Crystal	Space group	Case	Theory	Remark	Result
LaFI2	-	Bi_La in a sheet, 1 of 9 replaced	DFT-HSE06	-	conduction band minimum below the vacuum level 3.4 eV
Ba2TaS2Se2(100)	I4/mmm, No. 139	4.8 Å thick film	rev-vdW-DF2	-	work function Φ 3.0 eV
Ti4Co3Pd(11-20)	R-3m, No. 166	4.2 Å thick film	DFT-r2SCAN	doubtful	net magnetization 0.1 Bohr magnetons per atom
TiCoAl(10-10)	P6_3/mmc, No. 194	3.6 Å thick film	vdW-DF2	-	theoretical energy gap 0.0 eV
IrCo4Al5	Cmmm	-	DFT-PBEsol	-	Debye temperature derived from elastic moduli 566.3 K
UNi2Ge2	I4/mmm, No. 139	Nb_U, 1 of 6 replaced	SevenNet-0 (machine-learned potential)	-	substitutional energy 0.8 eV
AgAl3In2Se8	P-4, No. 81	-	PET-OMAD-S+D3(BJ) (machine-learned potential)	-	arithmetic mean of the Voigt and Reuss shear moduli 19.62 GPa; Young's modulus E in the Hill approximation 50.48 GPa; highest Γ-point phonon frequency of the simulation cell 398.1 cm⁻¹; ΔH_mix relative to AgIn5Se8 (P-42m) and AgAl5Se8 (P-42m) -0.081 meV atom⁻¹; Poisson's ratio (Voigt–Reuss–Hill average) 0.287; polycrystalline P-wave velocity 3.580 km s⁻¹
RuCl2Br	Cc	-	rVV10	-	density of electronic states g(E) within roughly 0.4 eV on either side of the Fermi level 0.697 states/eV per atom
NaH4AsO5	P2_1/m, No. 11	N_O (next to 1 As and 3 H), N doping level: 5%	DFT-HSE06	-	net spin magnetization integrated over the cell 1 μB
ZrCu3	P63/mmc	(0001) surface, 10.4 Å film	HISS	-	theoretical energy gap 0.0 eV
V2CuAu3	Pm	-	PET-OMat-S (machine-learned potential)	-	Debye temperature derived from elastic moduli 228.2 K
ScInTe2	R-3m	-	DFT-PBEsol	-	lattice parameter along the a axis 4.141 Å; lattice constant c 23.44 Å; density ρ 5.941 g/cc; mean nearest-neighbour (NN) spacing 3.007 Å; shortest interatomic distance 2.920 Å
CoNi3Cu4(11-20)	R3m, No. 160	3.7 Å thick film	DFT-r2SCAN	-	theoretical energy gap 0.0 eV
ordered InTe0.5Se0.5	P3m1, No. 156	neutral V_In (site 3 of 4), relative to the pure elements, supercell of 32 atoms	PET-MAD-S 1.6+D3(BJ) (machine-learned potential)	-	ΔEf 2.2 eV
La4SbSe2S	Imma	(110) surface, 9.1 Å film	DFT (LDA)	-	density of electronic states g(E) within roughly 0.2 eV on either side of the Fermi level 0.413 states/eV per atom
Pd5Zn6(110)	C2/m, No. 12	10.5 Å thick film	DFT-PBEsol	-	E_surf 1.4 J m⁻²
ordered Sc0.75In0.25N(100)	Pmmn, No. 59	8.0 Å thick film	r2SCAN+D3(BJ)-ATM+SOC	-	E_surf 2.9 J m⁻²
BaO6Cl2(010)	Fdd2, No. 43	6.7 Å thick film	r2SCAN+rVV10	-	conduction band minimum below the vacuum level 1.5 eV
Ta2CoAl3	P63/mmc	(10-10) surface, 4.4 Å film	DFT-PBEsol	-	E_surf 2.3 J m⁻²
Mg2Sc2Ag3	R-3m, No. 166	-	BLYP	-	density of electronic states g(E) within roughly 0.2 eV on either side of the Fermi level 0.571 states/eV per atom
AgCu2PS4	Pmn21	-	r2SCAN+D3(BJ)	-	theoretical maximum gap around the Fermi energy 1.604 eV; theoretical HOMO-LUMO gap 1.604 eV
Y4Mg6Si3Ge	P1, No. 1	-	DFT-HSE06	-	theoretical energy gap 0.0 eV
lanthanum yttriate (LaYO3)	P6/mmm, No. 191	-	HSE12	-	theoretical energy gap 3.6 eV
TiZn3	P63/mmc	(0001) surface, 4.3 Å film	DFT (LDA)	-	work function Φ 4.7 eV